Calculated properties

We ran r2SCAN on tetragonal W-Cu-Ga-Al compound W2CuGaAl4 (P42/mcm) and found that its magnetic moment per atom is 0.0 μ_B/atom.

When ReBO4 (I41/amd) is calculated with r2SCAN, the magnetic moment per atom is 0.0 μ_B/atom.

When monoclinic BiNa2SbSe4 (P21/m) is calculated with r2SCAN, the magnetic moment per atom is 0.0 μ_B/atom.

When YAgZnTe3 (R3m) is calculated with r2SCAN, the magnetic moment per atom is 0.0 μ_B/atom.

When rhombohedral TiGeO3 (R-3) is calculated with r2SCAN, the magnetic moment per atom is 0.0 μ_B/atom.

When rhombohedral Ac3BiFe4O12 (actinium bismuth iron oxide) (R3) is calculated with r2SCAN+U, the magnetic moment per atom is 0.0 μ_B/atom.

When orthorhombic Ge3Te2Se (Cmc21) is calculated with r2SCAN+rVV10, the magnetic moment per atom is 0.0 μ_B/atom.

We ran r2SCAN on trigonal Ca2LuS3 (calcium lutetium sulfide) (P-3m1) and found that its magnetic moment per atom is 0.0 μ_B/atom.